{"compound": "gaseous Sn(OH)", "method": "PBE0-D3(BJ)", "magnitude of the dipole moment [D]": 1.52, "highest occupied molecular orbital (HOMO) energy [eV]": -4.66, "computed H-L gap [eV]": 2.07, "zero-point energy (ZPE) [kJ mol⁻¹]": 31.2, "S°_298 [J/(mol K)]": 260, "harmonic wavenumber of the strongest infrared band [cm-1]": 593}